DD-PBE0 on HSE06 geometries run on rutile titanium dioxide in P42/mnm, no. 136, Os dopant on a Ti site, charge -1, spin 1/2, about C2h symmetry, nucleus: Os with 6 O at 2.00 to 2.06 Å, part of the defect and with the most spin (remark: transition-metal guests' couplings missed their lab check; much of the isotropic part may be the PAW potential's error; the PAW potential made test molecules' isotropic parts too large; the orbital term is left out, and may be large; the isotropic part lacks core polarization) finished: ¹⁸⁹Os isotropic hyperfine coupling constant = -319 MHz
DD-PBE0 on HSE06 geometries run on alpha-alumina, Os dopant on an Al site, charge +1, spin 1, about C1 symmetry, nucleus: Os with 6 O at 1.94 to 2.02 Å, part of the defect and with the most spin (remark: transition-metal guests' couplings missed their lab check; not fully relaxed; much of the isotropic part may be the PAW potential's error; the PAW potential made test molecules' isotropic parts too large; the orbital term is left out, and may be large; the isotropic part lacks core polarization) finished: ¹⁸⁹Os isotropic hyperfine coupling constant = -404 MHz
hybrid DFT (HSE06) run on monoclinic hafnium oxide in P21/c, no. 14, Os dopant on a Hf site, charge +2, spin 1, about C1 symmetry, nucleus: Os with 7 O at 1.88 to 2.09 Å, part of the defect and with the most spin (remark: transition-metal guests' couplings missed their lab check; much of the isotropic part may be the PAW potential's error; the PAW potential made test molecules' isotropic parts too large; the orbital term is left out, and may be large; the isotropic part lacks core polarization; in a test radical the isotropic part was over 25% off the all-electron value) finished: ¹⁸⁹Os isotropic hyperfine coupling constant = -309 MHz